[r²SCAN on r²SCAN+rVV10 geometries] bare Mo(110), surface Mo atom (bonded to H and 10 Mo, and to C of the adsorbate; level with the adsorbate-free surface's top heavy atom) beside intact adsorbed CH2, coverage 0.89 per nm²: Bader charge on Mo in the ground state = 0.20 e, final-state Bader charge of Mo, including the core-hole charge = -0.24 e